Relaxed structures from a DFT study of the aqueous oxidation of the Si-Ge bond of SiH(GeH3)(OH)-GeH3 (a cluster model of SiGe) by H2O2 with NH3; 3 further explicit waters, its parts already together, multistep oxidation

They can include metastable forms and fragments. Learned potentials proposed many of the starting structures.

The reactants' complex (2 Ge, 19 H, 1 N, 6 O and 1 Si atoms, singlet), relaxed in B3LYP-D4 in a continuum of water:
29
pbc="F F F"
O -0.009 -0.783 0.03
Si -0.984 -1.909 -0.61
Ge -3.155 -1.888 0.42
Ge -1.294 -1.567 -2.969
O -0.803 0.674 2.015
O -1.226 1.885 1.349
N 0.87 1.303 -1.386
O 2.471 -1.071 0.86
O 2.95 1.26 2.171
O 1.249 2.934 0.919
H 0.158 1.649 -2.036
H -0.438 -3.294 -0.446
H -3.095 -2.174 1.94
H -3.848 -0.515 0.251
H -4.1 -2.947 -0.199
H 0.046 -1.584 -3.748
H -2.201 -2.646 -3.608
H -1.952 -0.196 -3.261
H -0.512 0.082 1.241
H -0.37 2.372 1.232
H 1.716 1.069 -1.914
H 0.505 0.437 -0.866
H 1.085 2.036 -0.681
H 2.528 -1.85 1.432
H 1.515 -1.035 0.552
H 2.708 1.131 3.101
H 2.778 0.382 1.735
H 1.904 2.384 1.43
H 1.505 3.859 1.045

The products' complex (2 Ge, 19 H, 1 N, 6 O and 1 Si atoms, singlet), relaxed in B3LYP-D4 in a continuum of water:
29
pbc="F F F"
O -0.532 -0.744 -0.331
Si -1.898 -0.37 -1.091
Ge -1.388 0.877 -3.084
Ge -2.587 2.035 0.835
O 1.062 -2.834 -0.534
O -2.916 0.555 -0.169
N 1.494 1.001 -0.414
O 1.94 -2.16 2.016
O -0.405 -0.693 2.32
O 3.534 -0.094 1.235
H 3.01 -0.863 1.583
H -2.702 -1.575 -1.449
H -0.628 2.187 -2.753
H -0.48 0.099 -4.072
H -2.639 1.302 -3.894
H -3.525 3.122 0.291
H -2.92 1.649 2.283
H -1.105 2.408 0.661
H 0.399 -2.08 -0.513
H 1.16 1.908 -0.074
H 1.833 1.117 -1.374
H 2.275 0.664 0.194
H 0.682 0.298 -0.396
H 1.7 -2.516 1.127
H 1.138 -1.644 2.266
H -0.275 0.234 2.569
H -0.505 -0.679 1.323
H 3.751 0.439 2.015
H 0.528 -3.642 -0.569

An intermediate (2 Ge, 19 H, 1 N, 6 O and 1 Si atoms, singlet), relaxed in B3LYP-D4 in a continuum of water:
29
pbc="F F F"
O -0.287 3.683 -0.481
Si -0.314 1.977 0.016
Ge 0.64 1.185 -2.067
Ge -2.705 1.818 0.235
O -0.565 -0.093 1.902
O -0.126 0.135 0.53
N -1.299 -2.011 -0.667
O 2.223 -1.18 0.416
O 1.154 -3.437 -0.769
O 1.933 -0.315 3.06
H -0.779 3.879 -1.293
H 0.492 2.316 1.221
H 0.053 1.983 -3.261
H 0.447 -0.311 -2.418
H 2.173 1.43 -2.128
H -3.258 2.474 1.529
H -3.426 2.564 -0.922
H -3.268 0.373 0.221
H 0.294 -0.105 2.397
H -0.929 -1.115 -0.241
H -1.698 -1.819 -1.591
H -0.495 -2.672 -0.756
H -2.023 -2.416 -0.066
H 1.377 -0.655 0.377
H 2.841 -0.712 -0.167
H 1.25 -4.192 -0.169
H 1.636 -2.695 -0.329
H 2.366 0.537 3.224
H 2.294 -0.623 2.199
